## In4Al3GaSe4Te4, sheet
PW91 results
remark: doubtful: it includes the strain energy of another functional's geometry
ΔE<sub>f</sub>: -0.4 eV per atom